DFT results

Compound	Symmetry	Method	Result
KMgHg2P	P4/nmm, no. 129	r²SCAN+rVV10	solar absorptivity of a planar surface 54 %; quasi-static Q_LSPR (−ε1/ε2) at 633 nm 0.00; optical reflectance for 633 nm light 47 %; visible light transmission (VLT) at 10 nm film thickness 39 %; reflectivity difference ΔR between polarisations at λ = 633 nm 6 points
Mg2PtGe	P63/mmc, no. 194	r2SCAN meta-GGA	solar absorptivity of a planar surface 49 %; quasi-static Q_LSPR (−ε1/ε2) at 633 nm 0.00; optical reflectance for 633 nm light 53 %; visible light transmission (VLT) at 10 nm film thickness 24 %
CaHgGa	P-6m2, no. 187	r2SCAN meta-GGA	solar absorptivity of a planar surface 34 %; quasi-static Q_LSPR (−ε1/ε2) at 633 nm 0.32; optical reflectance for 633 nm light 74 %; visible light transmission (VLT) at 10 nm film thickness 26 %
NaPdGa	Pnma, no. 62	r2SCAN meta-GGA	solar absorptivity of a planar surface 31 %; quasi-static Q_LSPR (−ε1/ε2) at 633 nm 1.00; optical reflectance for 633 nm light 71 %; visible light transmission (VLT) at 10 nm film thickness 35 %
AcBiI	Cmcm, no. 63	r²SCAN+rVV10	solar absorptivity of a planar surface 62 %; quasi-static Q_LSPR (−ε1/ε2) at 633 nm 0.00; optical reflectance for 633 nm light 35 %
SrPd2Si2	I4/mmm, no. 139	r2SCAN meta-GGA	solar absorptivity of a planar surface 36 %; quasi-static Q_LSPR (−ε1/ε2) at 800 nm 1.01; optical reflectance for 800 nm light 70 %; visible light transmission (VLT) at 10 nm film thickness 51 %; reflectivity difference ΔR between polarisations at λ = 800 nm 12 points
SrPd2Tl2	I4/mmm, no. 139	r2SCAN meta-GGA	solar absorptivity of a planar surface 35 %; quasi-static Q_LSPR (−ε1/ε2) at 633 nm 0.78; optical reflectance for 633 nm light 66 %; visible light transmission (VLT) at 10 nm film thickness 44 %
ScCd3	P63/mmc, no. 194	r2SCAN meta-GGA	solar absorptivity of a planar surface 38 %; quasi-static Q_LSPR (−ε1/ε2) at 633 nm 0.36; optical reflectance for 633 nm light 58 %; daylight transmission through a film of thickness 10 nm 32 %
SrMg2Ag	Cmcm, no. 63	r2SCAN meta-GGA	solar absorptivity of a planar surface 28 %; quasi-static Q_LSPR (−ε1/ε2) at 300 nm 1.44; optical reflectance for 300 nm light 61 %; visible light transmission (VLT) at 10 nm film thickness 26 %
MgRh4Ir4	I4/mmm, no. 139	r2SCAN meta-GGA	solar absorptivity of a planar surface 23 %; quasi-static Q_LSPR (−ε1/ε2) at 633 nm 0.66; optical reflectance for 633 nm light 75 %; visible light transmission (VLT) at 10 nm film thickness 11 %; reflectivity difference ΔR between polarisations at λ = 633 nm 5 points; plasma frequency anisotropy ωp,mid/ωp,max along the principal axes 0.75
Si9Sb	I-4m2	r²SCAN+rVV10	solar absorptivity of a planar surface 62 %; quasi-static Q_LSPR (−ε1/ε2) at 633 nm 0.00; optical reflectance for 633 nm light 29 %
NaCl-type indium antimonide	-	r²SCAN+rVV10	solar absorptivity of a planar surface 24 %; quasi-static Q_LSPR (−ε1/ε2) at 633 nm 0.73; optical reflectance for 633 nm light 78 %; visible light transmission (VLT) at 10 nm film thickness 12 %; reflectivity difference ΔR between polarisations at λ = 633 nm 0 points
RbIn4	I4/mmm, no. 139	r2SCAN meta-GGA	solar absorptivity of a planar surface 40 %; quasi-static Q_LSPR (−ε1/ε2) at 300 nm 1.17; optical reflectance for 300 nm light 65 %; visible light transmission (VLT) at 10 nm film thickness 21 %; reflectivity difference ΔR between polarisations at λ = 300 nm 3 points; plasma frequency anisotropy ωp,mid/ωp,max along the principal axes 1
Nb2Ni	I4/mcm, no. 140	r2SCAN meta-GGA	solar absorptivity of a planar surface 35 %; quasi-static Q_LSPR (−ε1/ε2) at 633 nm 0.26; optical reflectance for 633 nm light 63 %; visible light transmission (VLT) at 10 nm film thickness 18 %; reflectivity difference ΔR between polarisations at λ = 633 nm 5 points; imaginary part of the interband dielectric function averaged over 800–2500 nm 60.5
CuHg2Cl2	P-4m2, no. 115	r2SCAN meta-GGA	solar absorptivity of a planar surface 55 %; plasma frequency anisotropy ωp,mid/ωp,max along the principal axes 1
BaTl6	R-3, no. 148	r2SCAN meta-GGA	solar absorptivity of a planar surface 23 %; quasi-static Q_LSPR (−ε1/ε2) at 633 nm 1.05; optical reflectance for 633 nm light 76 %; visible light transmission (VLT) at 10 nm film thickness 22 %; reflectivity difference ΔR between polarisations at λ = 633 nm 0 points
CaW2B6	Immm, no. 71	r2SCAN meta-GGA	solar absorptivity of a planar surface 47 %; quasi-static Q_LSPR (−ε1/ε2) at 800 nm 0.03; optical reflectance for 800 nm light 52 %; visible light transmission (VLT) at 10 nm film thickness 33 %; reflectivity difference ΔR between polarisations at λ = 800 nm 14 points
BaPtGa3	I4mm	r²SCAN+rVV10	solar absorptivity of a planar surface 34 %; quasi-static Q_LSPR (−ε1/ε2) at 633 nm 0.84; optical reflectance for 633 nm light 70 %; visible light transmission (VLT) at 10 nm film thickness 30 %; reflectivity difference ΔR between polarisations at λ = 633 nm 7 points
SrTl5	P-62m, no. 189	r2SCAN meta-GGA	solar absorptivity of a planar surface 25 %; quasi-static Q_LSPR (−ε1/ε2) at 532 nm 1.43; optical reflectance for 532 nm light 78 %; visible light transmission (VLT) at 10 nm film thickness 19 %; reflectivity difference ΔR between polarisations at λ = 532 nm 11 points; plasma frequency anisotropy ωp,mid/ωp,max along the principal axes 0.97
LiSrBi2Br	Cmcm, no. 63	r²SCAN+rVV10	solar absorptivity of a planar surface 35 %; quasi-static Q_LSPR (−ε1/ε2) at 633 nm 2.53; optical reflectance for 633 nm light 67 %; visible light transmission (VLT) at 10 nm film thickness 81 %; reflectivity difference ΔR between polarisations at λ = 633 nm 68 points
Tl2PbZr2S4	P-3m1, no. 164	r²SCAN+rVV10	solar absorptivity of a planar surface 46 %; quasi-static Q_LSPR (−ε1/ε2) at 633 nm 0.42; optical reflectance for 633 nm light 46 %; visible light transmission (VLT) at 10 nm film thickness 55 %; reflectivity difference ΔR between polarisations at λ = 633 nm 42 points
Tl2TiS2	P-3m1, no. 164	r²SCAN+rVV10	solar absorptivity of a planar surface 44 %; quasi-static Q_LSPR (−ε1/ε2) at 633 nm 0.19; optical reflectance for 633 nm light 48 %
NaSrHg2	P4/mmm, no. 123	r2SCAN meta-GGA	solar absorptivity of a planar surface 20 %; quasi-static Q_LSPR (−ε1/ε2) at 800 nm 4.67; optical reflectance for 800 nm light 91 %; visible light transmission (VLT) at 10 nm film thickness 63 %; reflectivity difference ΔR between polarisations at λ = 800 nm 4 points; plasma frequency anisotropy ωp,mid/ωp,max along the principal axes 0.93
NbSeS	Cm, no. 8	r2SCAN meta-GGA	solar absorptivity of a planar surface 58 %; visible light transmission (VLT) at 200 nm film thickness 0.0 %